Simulation summary

When Al(N(CH3)2)Cp adsorbed on Al-terminated D023-ZrAl3(110) is calculated with rev-vdW-DF2, the smallest bond length between Al of the adsorbate and Zr of the surface is 2.74 Å, the shortest Al_ads–Al_surf distance is 2.78 Å, the smallest bond length between N of the adsorbate and Al of the surface is 2.04 Å, the smallest bond length between C of the adsorbate and Al of the surface is 2.46 Å, the length of the Al–N bond in the adsorbed state is 1.97 Å and the length of the C–N bond in the adsorbed state is 1.48 Å.